DFT results

TlHf2S4 (100) (P2/c)
functional: DFT (r2SCAN)
electron work function: 2.94 eV

Hf3Zr4TaC4N4 (0001) (P63/mmc)
functional: DFT (r2SCAN)
electron work function: 4.16 eV

PrNi4Ru (Cmmm), (131) surface
functional: DFT (r2SCAN)
electron work function: 3.95 eV

MgPt2Al (211) (Fm-3m)
functional: DFT (r2SCAN)
electron work function: 4.13 eV